Computed values

Within DFT-LDA, the (100) face of Mn2Zr2CGe2 (#139) (9.5 Å thin film) is found to have a density of states within about 0.2 eV of the Fermi level of 0.875 states/eV per atom, a spin polarisation near the Fermi level of -9.39 % and a largest spin moment on one atom of 3.536 μB.

Within r²SCAN+D3(BJ), gallium incorporated on the tantalum sublattice (site 1 of 3) in TaSe2 (#187) (6.25% Ga substitution) (remark: doubtful) is found to have a lattice constant c of 25.71 Å.

BeZnS2 (#122) was studied in r²SCAN+D3(BJ), where its computed band gap equals 3.56 eV.

Within WC, CuGa3P2Se2 (#115) (remark: doubtful: it includes the strain energy of another functional's geometry) is found to have an energy of formation of -0.42 eV/atom.

Within DFT-LDA, a neutral C interstitial in TiCo2Al5 (I4/mmm) (32-atom cell) is found to have a density of states within about 0.4 eV of the Fermi level of 0.454 states/eV per atom.

Within PBEsol+DMFT, BaMoWO6 (#149) is found to have a largest lasting moment of a d shell in the paramagnet of 1.706 μB and a largest instantaneous moment of a d shell of 2.108 μB.

Within HISS, a neutral Ac vacancy in AcScO3 (R-3c) (40-atom cell) is found to have a computed widest gap near the Fermi level of 5.108 eV, a computed gap between filled and empty levels of 0.958 eV, a net spin moment of the cell of 3 μB and a largest spin moment on one atom of 0.741 μB.

Arsenic incorporated on the sulfur sublattice in AgBiSBr2 (#63) (1/6 substitution) was studied in r²SCAN+D3(BJ) (remark: doubtful), where its substitution energy equals 1.44 eV.

CdRh4Zn2Ge (#123) was studied in PBEsol+DMFT, where its largest lasting moment of a d shell in the paramagnet equals 0.053 μB, its largest instantaneous moment of a d shell equals 1.101 μB and its mass enhancement of the quasiparticles equals 1.140.

Lu3Sc3Se4S4 (#2) was studied in r2SCAN meta-GGA, where its energy of formation equals -2.14 eV/atom.

Within rev-vdW-DF2, Ag5Cu4 (#157) is found to have a density of states within about 0.4 eV of the Fermi level of 0.260 states/eV per atom.

The (001) surface of PdAg2 (Pnma) (9.1 Å film) was studied in GAM (remark: doubtful), where its work function equals 4.33 eV.

Within DFT (PBEsol), silicon incorporated on the gallium sublattice in Sc2ZrGa2 (#127) (1/12 substitution) is found to have a density of states within about 0.4 eV of the Fermi level of 1.076 states/eV per atom.

Within DFT (PBEsol), the (100) face of LaAgSb2 (#129) (6.6 Å thin film) is found to have a work function of 4.12 eV.

Within r²SCAN+SOC, the (11-20) face of LaAgPb (#186) (7.3 Å thin film) is found to have an electron affinity of 3.69 eV.

Pt substituting for Pd (site 1 of 5) in Pd7Ag5 (Pmm2) (1 in 21) was studied in HSE06 hybrid DFT, where its density of states within about 0.4 eV of the Fermi level equals 0.496 states/eV per atom.

Aluminum incorporated on the silicon sublattice (next to 10 Ni) in CoNi7Si2Ge2 (#6) (1/4 substitution) was studied in HSE06 hybrid DFT, where its substitution energy equals 0.16 eV.

A neutral palladium antisite on the bismuth site in ZrPd6Bi (#123) (32-atom simulation cell) was studied in r²SCAN+SOC, where its density of states within about 0.4 eV of the Fermi level equals 0.414 states/eV per atom.

Within vdW-DF2, the (110) surface of La5Ag3 (P4/mmm) (10.6 Å film) is found to have a work function of 2.44 eV.

CsTlO2 (R-3m) was studied in HSE06 hybrid DFT, where its volume equals 18.1 Å³/atom.

Within r2SCAN meta-GGA, indium incorporated on the manganese sublattice in Sr2MnS2F2 (#115) (1/4 substitution) is found to have a net spin moment of the cell of 4.074 μB and a largest spin moment on one atom of 4.304 μB.

Within r2SCAN meta-GGA, the (11-20) face of LiRuO3 (#161) (10.0 Å thin film) is found to have a computed band gap of 0.00 eV.

Cd substituting for Bi in BiSb5Te9 (P3m1) (1 in 4) was studied in HSE06+D3(BJ) (remark: doubtful: it includes the strain energy of another functional's geometry), where its substitution energy equals -0.11 eV.

Within DFT (PBEsol), a neutral vacant molybdenum site in MoCo2Ni (#139) (32-atom host supercell, chemical potentials taken from the elemental phases) (remark: doubtful: the cells may differ in a second way, such as a distortion that only some of them made, so their differences needn't come from the stated change) is found to have a defect formation energy of 3.19 eV.